With r2SCAN, we obtain for Cu3VTe3S [R3m] (remark: signs depend on the cell's orientation) a piezoelectric strain coefficient (d15) of 5.7 pC/N, a piezoelectric strain coefficient (d22) of 1.3 pC/N, a piezoelectric strain coefficient (d31) of 1.6 pC/N and a piezoelectric strain coefficient (d33) of -4.6 pC/N.

Calculations on Ba2MgBiAs [Cmc2_1] with r²SCAN+rVV10 and r²SCAN (remark: signs depend on the cell's orientation) yield a piezoelectric strain coefficient (d15) of 0.4 pC/N, a piezoelectric strain coefficient (d24) of -30.7 pC/N, a piezoelectric strain coefficient (d31) of 4.4 pC/N, a piezoelectric strain coefficient (d32) of -11.5 pC/N and a piezoelectric strain coefficient (d33) of 4.7 pC/N.

With r2SCAN, we obtain for BaAl2SiS6 [P1] (remark: signs depend on the cell's orientation) a piezoelectric strain coefficient (d21) of 2.8 pC/N, a piezoelectric strain coefficient (d22) of -2.4 pC/N, a piezoelectric strain coefficient (d23) of -1.6 pC/N, a piezoelectric strain coefficient (d24) of -3.0 pC/N, a piezoelectric strain coefficient (d25) of -8.2 pC/N and a piezoelectric strain coefficient (d26) of 0.2 pC/N.

With r²SCAN and HSE06, we obtain for MgMnS2 [R3m] (remark: signs depend on the cell's orientation) a piezoelectric strain coefficient (d15) of 5.5 pC/N, a piezoelectric strain coefficient (d22) of 3.2 pC/N, a piezoelectric strain coefficient (d31) of 2.3 pC/N and a piezoelectric strain coefficient (d33) of -4.7 pC/N.